{"formula": "YFeO2(AsO4)", "sg": "No. 2", "xc": "r2SCAN+U+rVV10", "ρ [g/cm³]": 5.21, "ΔE vs. competing phases [meV atom⁻¹]": 151}
{"formula": "Zr3Ti2Mn3", "sg": "No. 160", "xc": "r2SCAN meta-GGA", "total magnetic moment per atom [μB per atom]": 0.22}